DFT results

According to Boltzmann equation in PET-MAD, on a structure that the potential relaxed and DFT didn't, zinc metavanadate (C2/m) (temperature: 300) has an average fractional linewidth Γ/ω at T = 300 K from the phonon BTE with an ML potential of 13.72 %.
According to r2SCAN+U, lithium chromium titanate (Imma) has a largest site-resolved magnetic moment of 2.40 μ_B, a μ_0M of 0.00 T and an energy gain of the FM state over the most stable alternative spin configuration of -22 meV per magnetic atom.
According to DFT-r2SCAN, Y3GaSe2 (C2/m) (temperature: 300, grain: 20) (remark: without scattering by electrons; metallic, and in good metals electrons carry most of the heat; the lattice part leaves out scattering by electrons, so may be too high) has a LTC in the direction of easiest heat flow at 300 K from the phonon Boltzmann equation at the r2SCAN level of 13.19 W/(m K), an average lattice thermal conductivity κ_L at 300 K without isotope scattering (Boltzmann transport equation, r2SCAN) of 12.50 W/(m K), a lattice thermal conductivity along the a axis at 300 K from the Boltzmann transport equation with r2SCAN of 12.72 W/(m K), a lattice thermal cond. κ_latt ∥ b (T = 300 K, r2SCAN, Boltzmann eq.) of 10.58 W/(m K) and a c-axis phonon thermal conductivity κ_ph at T = 300 K (Boltzmann transport equation, r²SCAN meta-GGA) of 12.94 W/(m K).
At the DFT-r2SCAN level, Sn2Te5 (C2/m) shows an average volume per atom of 33 A^3/atom.
According to DFT-r2SCAN, RbSb (P212121) (temperature: 600, carriers: holes, doping: 19) has an AMSET-calculated p-type mobility at 600 K along the axis with the second-highest mobility of 1 cm² V⁻¹ s⁻¹, a fraction of hole scattering due to polar phonons in the pure crystal at 600 K of 96 %, an intrinsic hole–polar-phonon scattering rate at 600 K of 471.9 per ps, an AMSET-calculated mobility at 600 K for a hole concentration of 10¹⁹ cm⁻³ of 2 cm² V⁻¹ s⁻¹, an electrical conductivity σ computed with AMSET for 10¹⁹ cm⁻³ hole doping at 600 K of 4 S/cm and a peak thermoelectric power factor (PF) for holes along the most favorable axis calculated with AMSET at 600 K of 9.9 μW/(cm K²).
At the Boltzmann equation in r2SCAN+rVV10 level, Ga4GeS4 (Pa-3) shows a wave-like tunneling fraction of the lattice thermal conductivity at 300 K from the Boltzmann transport equation with r2SCAN of 3.35 %, a κ_L anisotropy (max/min) at 300 K from the r²SCAN phonon BTE of 1.00, a smallest eigenvalue of the κ_L tensor at 300 K (r2SCAN-BTE) of 8.79 W/(m K), a r2SCAN Boltzmann-equation mean phonon linewidth relative to frequency at 300 K of 0.61 % and an isotropically averaged lattice contribution to the thermal conductivity at 300 K (vdW-corrected r2SCAN) of 8.79 W/(m K).
According to r2SCAN with the coupling to phonons, CrB-type strontium monosilicide has an electronic heat capacity coefficient calculated with r2SCAN, after any correction for spin-orbit interaction of 1.54 mJ/(mol K²).
At the r2SCAN, quasi-harmonic to first order level, Tm6Cu16Al7 (Fm-3m) shows a r2SCAN-calculated average linear thermal expansivity at T = 300 K of 13.3 ppm/°C, a mean α_L (r²SCAN, 300–1000 K) of 13.9 ppm/°C, a thermodynamic Gruneisen parameter γ_th at T = 300 K from the r2SCAN meta-GGA of 1.69 and a r2SCAN thermal pressure coefficient at 300 K of 4.28 MPa/K.
At the r2SCAN+rVV10 level, Sr2Nb5O9 (P4/mmm) shows an E_f of -2.8 eV atom⁻¹.
According to the Bethe-Salpeter equation for an X-ray absorption spectrum (on r2SCAN's bands), PbZrO4 (P2/c) (remark: at one of O's 2 sites) has a σ_abs at the first O K-edge XAS peak (BSE) of 1.26 Mb.
According to AMSET without the carriers' screening of phonons (r2SCAN's bands fitted to HSE06's, with spin-orbit coupling), ordered Mg0.25Zn0.75S (P-43m) has an AMSET electron drift mobility at T = 900 K of 39 cm² V⁻¹ s⁻¹, a maximum n-type power factor at 900 K (AMSET) of 4.1 μW/(cm K²), an AMSET thermopower at n = 10¹⁹ cm⁻³ and T = 900 K of -247 μV K⁻¹, a peak dimensionless figure of merit for electron carriers at 900 K with an assumed phonon thermal conductivity κ_ph of 0.29, an electron drift mobility along the second-best axis at T = 900 K from AMSET of 39 cm² V⁻¹ s⁻¹ and an electron POP scattering rate at 900 K (undoped crystal) of 174.7 per ps.
At the DFT-HSE06 level, Na5VO5 (Pbcm) shows a calculated minimum direct energy gap of 3.69 eV.
At the DFT-r2SCAN level, Y3MgRh4 (R-3m) shows a phonon-limited resistivity at 300 K along the most conductive direction (r2SCAN, with any spin-orbit correction) of 5.53 uOhm cm.
At the DFT-r2SCAN level, the Er3Pd8Sb4(210) surface (Fm-3m) shows a surface energy per unit area of 1.2 J m-2.
According to DFT-r2SCAN, Ta5B6 (Cmmm) has a net spin moment of 0.0 μ_B/atom.
At the DFT-r2SCAN level, Ag2MgGeS4 (Pc) shows a D_calc of 4.08 g/cc, a formation energy with respect to competing phases of 0 meV per atom and an E_coh per atom of 3.55 eV atom⁻¹.